DFT results

Q: What does DFT-PBEsol give for ordered Mg₀.₄Cd₀.₄Zn₀.₂Se (I4̄m2, tetragonal)?
A: The computed bandgap energy is 1.26 eV.

Task: estimate the HISS result for Sr2MnI6 (P-31m).
Answer: computed bandgap energy 4.56 eV

Task: estimate the DFT-r2SCAN result for Ba₂SbBr (P4/mmm, tetragonal) (at the lattice parameters of Sr₂SbBr).
Answer: computed bandgap energy 0.00 eV

Task: estimate the revTPSS result for MgTi₂Pt₂ (Immm, orthorhombic).
Answer: computed bandgap energy 0.00 eV

Task: estimate the DFT (LDA) result for ordered In₀.₇₅Ga₀.₂₅P₀.₂₅Sb₀.₇₅ (Pm, monoclinic).
Answer: computed bandgap energy 0.00 eV

Q: What does DFT-HSE06 give for Be₆ZnS₂Se₅ (R3m, rhombohedral)?
A: The computed bandgap energy is 2.63 eV.

Task: estimate the QSGW result for ScCa₂BiO₆ (R3, rhombohedral).
Answer: computed bandgap energy 5.21 eV

Q: What does DD-r2SCANH+SOC give for BeMg₃SeTeS₂ (Cm, monoclinic) (uniaxially strained by +1.6% along [010], zero transverse strain)?
A: The computed bandgap energy is 4.10 eV.

Q: What does BEEF-vdW give for Cu₂CdGeSSe₃ (Cm, monoclinic) (at 4 GPa) (remark: doubtful: the gap is so narrow that the bands may be crossed or inverted)?
A: The computed bandgap energy is 0.08 eV.

Q: What does DFT-r2SCAN give for CaCdVO4 (Cm)?
A: The computed bandgap energy is 0.90 eV.

Q: What does DFT-r2SCAN give for Tl₂SbBi (I4̄2d, tetragonal)?
A: The computed bandgap energy is 0.00 eV.

Q: What does DD-r2SCANH give for 2H-tungsten(IV) selenide (at 1.5 GPa)?
A: The computed bandgap energy is 1.32 eV.
As measured, WSe2 (P63/mmc) has a band gap of 1.2 eV (n-type).